slab of GaN(0001) passivated with NH2 on ¾ of its uppermost Ga atoms and NH3 on the remaining ¼, after one-for-one replacement of NH2 by Cl to a coverage of 8.6 Cl/nm², 1.05 nm² cell; r2SCAN+rVV10 (remark: the polar slab has an unscreened field); mean Bader charge before the modification (surface Ga bonded to 1 Cl of the added atoms): 1.68 e; mean Bader charge after the modification (surface Ga bonded to 1 Cl of the added atoms): 1.66 e; mean length of the intact back bonds to N before the modification (surface Ga bonded to 1 Cl of the added atoms): 1.943 Å; mean length of the intact back bonds to N after the modification (surface Ga bonded to 1 Cl of the added atoms): 1.945 Å
perovskite (BaTiO3)_8 containing 1 Ti-site Mg and 2 Ba-site La, lowest arrangement found, stress-free, space group Amm2, pseudocubic axes a ≤ b ≤ c, single domain at 0 K and fixed strain; LDA (remark: the same calculation in r2SCAN+rVV10 missed its lab check; a very soft mode makes the permittivity uncertain along one axis; functionals disagree on whether it's polar; the cell is polar, so this may be a frozen ferroelectric's response); mean static permittivity: 308; static permittivity along a: 790; static permittivity along b: 69.5; static permittivity along c: 69.5
zircon-type HfSiO4, pair made of yttrium substituting for hafnium and hydrogen at an interstitial site, charge -1, spin 1/2, about C1 symmetry, nucleus: O with 1 Si at 1.64 Å and 2 Hf at 2.12 to 2.28 Å, 2.02 Å from the atom with the most spin; DD-PBE0 on HSE06 geometries (remark: this charge is never the stable one); isotropic ¹⁷O hyperfine coupling a: -37.7 MHz; axial ¹⁷O hyperfine coupling b (A∥ = a + 2b): -13.5 MHz; quadrupole coupling eQVzz/h of ¹⁷O: -2.74 MHz; net spin on the atom (in its Voronoi cell): 0.074 electrons
GaAs, pair made of an arsenic-on-gallium antisite and oxygen substituting for arsenic, charge 0, spin 1/2, about C3v symmetry, nucleus: As with 4 Ga at 2.45 to 2.51 Å, 4.54 Å from the atom with the most spin, mean of 6 alike; PBEsol on HSE06 geometries (remark: this charge is never the stable one; the cell is far too small for this state); quadrupole coupling eQVzz/h of ⁷⁵As: -28.3 MHz; net spin on the atom (in its Voronoi cell): 0.013 electrons
amorphous In-Zn oxide (In:Zn = 1:1), In atom (bonded to 5 O; to 6 O without the defect; 2.31 Å from the defect) at an O vacancy (charge 0; the missing O was bonded to 3 In; nearest metals In at 2.0 Å, In at 2.3 Å, In at 2.6 Å, Zn at 3.2 Å and Zn at 3.3 Å); HSE06 on r2SCAN geometries (remark: such values missed their lab check, which had only other elements; a learned potential made the glass; it may ionize in a larger cell); quadrupole coupling C_Q of ¹¹⁵In: 248 MHz
bare Ni(111), ordered monolayer of the thiol C11H24OS (R-SH → RS* + ½ H2, R = 11-hydroxyundecyl), 3.85 molecules per nm², 1 per cell; BEEF-vdW on rev-vdW-DF2 geometries (remark: this kind of calculation missed its lab check; such changes were mostly too negative); change in work function on coating: -1.35 eV
4H-SiC, pair made of gallium substituting for silicon and scandium substituting for silicon, 4H polytype, charge -1, spin 1/2, on the hexagonal site of Si and the quasi-cubic site of Si, about Cs symmetry, nucleus: C with 4 Si at 1.87 to 1.90 Å, 2.82 Å from the atom with the most spin, mean of 2 alike; DD-PBE0 on HSE06 geometries; isotropic ¹³C hyperfine coupling a: 11.6 MHz; axial ¹³C hyperfine coupling b (A∥ = a + 2b): 6.28 MHz; net spin on the atom (in its Voronoi cell): 0.055 electrons
HfZrO4 (space group Pc), pair made of lanthanum substituting for zirconium and hydrogen at an interstitial site, polar orthorhombic phase, Hf and Zr in alternate (001) planes, charge -2, atom: Hf with 7 O at 2.01 to 2.26 Å and 1 H at 2.04 Å, 2.0 Å from the defect; r2SCAN ΔSCF (remark: such values missed their lab check, which had only other elements; the frozen core may make Hf's shifts 10 to 20% too large); core-level Hf 4f binding-energy shift (relative to the perfect crystal): -0.54 eV; initial-state part of the Hf 4f shift (relative to the perfect crystal): -0.42 eV; final-state (screening) part of the Hf 4f shift (relative to the perfect crystal): -0.12 eV
OH/H2O (3:1) on AlN(0001), one ligand per top Al atom, recoil ejection of Al(OH) from the surface, kick along the outward normal to the group Al(OH) as a whole, which has 3 Al-N bonds to the surface and whose Al lies 2.28 Å below the highest atom, 1.00 nm² cell at 0 K; r2SCAN molecular dynamics (remark: not checked against measurements; may be off, as the trajectory didn't conserve energy well); outward kinetic energy left to the Al(OH) once it has escaped (estimated after a recoil of 12.62 eV): 0.35 eV
O vacancy with one H inside, in amorphous InSnO (cation ratio In:Sn = 9:1), mean over sites; HISS + transition-state theory with r2SCAN prefactors (remark: a learned potential made the glass; not checked against measurements; in r2SCAN it would probably ionise first at most sites); log10 of the lowest-barrier hop's rate per second (charge +1, H moves among the metals, at 100 °C): -7.3; log10 of the lowest-barrier hop's rate per second (charge +1, H moves among the metals, at 250 °C): -1.5; log10 of the lowest-barrier hop's rate per second (charge +1, H moves among the metals, at 400 °C): 1.8
COOH/Ru(0001) precovered with hfac at a density of 1.3 nm⁻², 1.59 nm² cell, hfac: hexafluoroacetylacetonate; RPBE//rev-vdW-DF2 (remark: the same calculation in rev-vdW-DF2 missed its lab check on clean surfaces); formation energy (against H2O(g), CH4(g) and H2(g)): 1.97 eV
aqueous complex formation ([Hg(NH2OH)(H2O)5]^2+ + NH2OH = [Hg(NH2OH)2(H2O)3]^2+ + 2 H2O), ligand, in any protonation state: hydroxylamine; DLPNO-CCSD(T)/CBS//B3LYP-D4 plus ωB97M-V/SMD solvation with no outer waters (remark: the same calculation in ωB97M-V/SMD missed its lab check; the method's mean absolute error on like measurements is 9.5 log units); log10 of the binding constant at 25 °C: 10.3